rev-vdW-DF2 run on C2H4 on CO/Ir(211) at a precoverage of 4.4 CO/nm², 1.82 nm² surface supercell (remark: this method missed its lab check on clean surfaces; the clean surface's cell may differ in width) finished: change in adsorbate binding energy from the clean surface (positive = weakened, negative = strengthened) = 0.37 eV